DFT results

amorphous Al2O3 with 7.2 OH/nm², inhibitor layer of 1,3-diisopropylimidazol-2-ylidene (bound by IiPr → IiPr*), lateral cell area: 1.11 nm²; rev-vdW-DF2//r2SCAN+rVV10 (remark: r2SCAN+rVV10 missed its lab check on layers' densities and losses; one more molecule would fit; one patch of a glass that a learned potential made; the slab has a lower form); saturation coverage, until sites run out or further molecules gain over 0.5 eV less than the first 0.9 molecules per nm²
bare copper(111), inhibitor layer of 1,2,4-triazole (bound by triazole → C2H2N3* + ½ H2), lateral cell area: 1.48 nm²; r2SCAN+rVV10 (remark: this method missed its lab check on layers' densities and losses); saturation coverage, until sites run out or further molecules gain over 0.5 eV less than the first 5.4 molecules per nm²